First-principles data

Formula; Case; Functional; Nearest-neighbour C_ads–Ir_surf distance [Å]; Nearest-neighbour N_ads–Ir_surf distance [Å]; Intra-adsorbate C–H bond length [Å]; Intra-adsorbate C–N bond length [Å]
HCN adsorbed on Ir(111) precovered with 5.8 CH per nm²; 1.03 nm² cell; rev-vdW-DF2; 2.07; 2.05; 1.10; 1.26